Simulation summary

K4TeSe (space group P4/mmm) was studied in r2SCAN+rVV10, where its share of the positive part of the expansion at 300 K that modes with a negative Grüneisen parameter cancel, by r2SCAN equals 2 %.
Within r2SCAN+rVV10, Rb2ZnBe2Te4 (space group Ibam) is found to have a share of the positive part of the expansion at 300 K that modes with a negative Grüneisen parameter cancel, by r2SCAN of 0.00 %.
Cs2SnSe2S (space group C2/m) was studied in r2SCAN+rVV10, where its share of the positive part of the expansion at 300 K that modes with a negative Grüneisen parameter cancel, by r2SCAN equals 3 %.